PdNi5Al6 (space group C2/m), (001) surface, 12.3 Å film
functional: BLYP
remark: doubtful: it includes the strain energy of another functional's geometry
surface energy per unit area: 1.04 J/m2

In2GaSb3 (100) surface (space group I-4m2, #119), 4.5 Å thick film
functional: GGA-PBEsol
surface energy per unit area: 0.41 J/m2

RuCoAl2 (110) surface (space group P4/mmm, #123), 6.2 Å thick film
functional: PET-OMat-S (machine-learned potential)
surface energy per unit area: 2.09 J/m2

YNbO4 (001) surface (space group P2/c, #13), 10.6 Å thick film
functional: GGA-PBE
surface energy per unit area: 0.82 J/m2

CaCN2 (11-20) surface (space group R-3m, #166), 7.4 Å thick film
functional: GGA-PBEsol
remark: doubtful: it includes the strain energy of another functional's geometry
surface energy per unit area: 0.66 J/m2

Sn3Se2Te (11-20) surface (space group P-3m1, #164), 8.7 Å thick film
functional: GGA-PBE
surface energy per unit area: 0.19 J/m2

Li2RhPtGa4 (10-10) surface (space group R-3m, #166), 5.0 Å thick film
functional: PET-MAD-S 1.6 (machine-learned potential)
surface energy per unit area: 1.08 J/m2

AuIn4 (space group Ccce), (110) surface, 8.6 Å film
functional: SevenNet-0 (machine-learned potential)
surface energy per unit area: 0.36 J/m2

cubic BAs (110) surface (space group F-43m, #216), 21.9 Å thick film
functional: PBE+D3(BJ)
remark: doubtful: it includes the strain energy of another functional's geometry
surface energy per unit area: 1.90 J/m2

Ni3Te2 (space group P21/m), (010) surface, 3.8 Å film
functional: MACE-MPA-0 (machine-learned potential)
surface energy per unit area: 0.70 J/m2

MgCdZnO3 (space group P3m1), (11-20) surface, 9.4 Å film
functional: SevenNet-l3i5 (machine-learned potential)
surface energy per unit area: 1.22 J/m2

Sc4AlGaN6 (space group C2/m), (010) surface, 4.6 Å film
functional: r²SCAN
surface energy per unit area: 3.21 J/m2

orthorhombic NiGe (100) surface, 5.3 Å thick film
functional: GGA-PBEsol
remark: doubtful: it includes the strain energy of another functional's geometry
surface energy per unit area: 1.99 J/m2

Mg4CdO5 (space group Immm), (010) surface, 8.6 Å film
functional: MACE-MPA-0 (machine-learned potential)
surface energy per unit area: 0.58 J/m2

orthorhombic PtSi (space group Pnma), (001) surface, 5.9 Å film
functional: GGA-PBEsol
surface energy per unit area: 1.69 J/m2

PbCdSSe (space group R3m), (11-20) surface, 6.1 Å film
functional: r²SCAN
surface energy per unit area: 0.37 J/m2

Na2MgSn (10-10) surface (space group P6_3/mmc, #194), 13.0 Å thick film
functional: PET-OMAD-S (machine-learned potential)
surface energy per unit area: 0.76 J/m2

HfZr2N3 (001) surface (space group Immm, #71), 19.3 Å thick film
functional: GGA-PBE
remark: doubtful: it includes the strain energy of another functional's geometry
surface energy per unit area: 2.54 J/m2

anatase (TiO2), (110) facet, 5.3 Å thick film
functional: PET-MAD-S 1.6 (machine-learned potential)
surface energy per unit area: 1.24 J/m2
measured: TiO2 (anatase, I41/amd): mean surface energy = 0.7 J/m²

Pd4S (001) surface (space group P-42_1c, #114), 11.1 Å thick film
functional: rev-vdW-DF2
remark: doubtful: it includes the strain energy of another functional's geometry
surface energy per unit area: 1.57 J/m2

YScN2 (110) surface (space group P4/mmm, #123), 7.1 Å thick film
functional: LDA
remark: doubtful: it includes the strain energy of another functional's geometry
surface energy per unit area: 1.26 J/m2

Mg2Be4P3N (010) surface (space group Cm, #8), 3.5 Å thick film
functional: vdW-DF-cx
remark: doubtful: it includes the strain energy of another functional's geometry
surface energy per unit area: 1.03 J/m2

monoclinic ZrO2 (space group P21/c), (010) surface, 5.2 Å film
functional: revPBE
remark: doubtful: it includes the strain energy of another functional's geometry
surface energy per unit area: 2.19 J/m2
measured: ZrO2 (monoclinic, P21/c): mean surface energy = 1.9 J/m² (surface enthalpy, derived from calorimetric data)

HfZrCN (11-20) surface (space group R3m, #160), 8.1 Å thick film
functional: PET-OMAD-S (machine-learned potential)
surface energy per unit area: 3.25 J/m2

MnP-type PdGe (space group Pnma), (001) surface, 9.3 Å film
functional: PET-OMat-S (machine-learned potential)
surface energy per unit area: 0.99 J/m2

Sr2TiSnO6 (100) surface (space group I4/m, #87), 8.5 Å thick film
functional: rigid-ion Morse (force field)
remark: doubtful
surface energy per unit area: 1.65 J/m2

TaSiC2 (space group P63mc), (11-20) surface, 4.8 Å film
functional: SevenNet-l3i5 (machine-learned potential)
surface energy per unit area: 1.61 J/m2

CdSe (001) surface (space group Fm-3m, #225), 17.2 Å thick film
functional: PW91
remark: doubtful: it includes the strain energy of another functional's geometry
surface energy per unit area: 0.23 J/m2

Ti3Cu2Al (010) surface (space group Pmmn, #59), 12.5 Å thick film
functional: PET-OMat-S (machine-learned potential)
surface energy per unit area: 1.93 J/m2

ZnSe (110) surface, 6.1 Å thick film
functional: GGA-PBE
surface energy per unit area: 0.34 J/m2
measured: surface energy = 0.6 J/m² ((110) face, fracture energy, fracture experiments)

LiAg (10-10) surface (space group P6_3/mmc, #194), 7.6 Å thick film
functional: PET-MAD-S 1.6 (machine-learned potential)
surface energy per unit area: 0.75 J/m2

In3Al2As2Sb3 (100) surface (space group Imm2, #44), 6.7 Å thick film
functional: rev-vdW-DF2
remark: doubtful: it includes the strain energy of another functional's geometry
surface energy per unit area: 0.59 J/m2